Computed values

According to GGA-PBE, a hexagonal close-packed rhodium metal(101̄1) slab (film 8.3 angstroms in thickness) has a surface energy of 2.14 J/m2. At the HSE06@PBE level, a 2D slab of As₂Te₃ (arsenic tritelluride) [C2/m, no. 12] (3 monolayers) shows an ionization energy of 4.96 eV. According to PBEsol+D3(BJ), a neutral copper interstitial in alpha-cristobalite silicon dioxide (24-atom simulation cell, O-rich chemical potentials) (remark: doubtful: it includes the strain energy of another functional's geometry) has a formation energy of 4.25 eV. According to GGA-PBE, a CuPt-ordered InGaSb₂(112̄0) slab (film 9.1 angstroms in thickness) has a surface energy of 0.35 J/m2.